Simulation summary

Li₂PbSnTe₃ [R-3m, #166]
functional: HSE06 hybrid DFT
computed lowest direct bandgap: 0.92 eV

SnMo₂O₈ [C2, #5]
functional: HSE06 hybrid DFT
computed lowest direct bandgap: 3.50 eV

K₂Hg₂Cd₄TeSe₆ [P4₂nm, #102]
functional: HSE06 hybrid DFT
computed lowest direct bandgap: 1.79 eV
computed Eg^SOC: 1.69 eV
crystallographic density Dx: 5.54 g/cm³
E_hull (compound itself excluded from the hull): 15 meV/atom

InGaSe₂S [Cmc2₁, #36]
functional: HSE06 hybrid DFT
computed lowest direct bandgap: 1.81 eV